Computed values

crystal	space group	experiment	theory	formation energy [eV per atom]
IrSbTe4	P21/c	-	r2SCAN+rVV10	-0.2
HfGdLiO4	#62	-	r2SCAN	-3.4
Bi2O3	#199	Bi2O3 (monoclinic, P21/c): formation enthalpy = -574 kJ/mol (298 K)	r2SCANh	-1.0
ZnCoZr3	#123	-	r2SCAN	-0.2
WIrAg2O6	#2	-	r2SCAN	-1.2
VTiSb	#164	-	r2SCAN	-0.3
VInTe3	#12	-	r2SCAN+rVV10	-0.4
Ti4As3	#220	-	r2SCAN	-1.0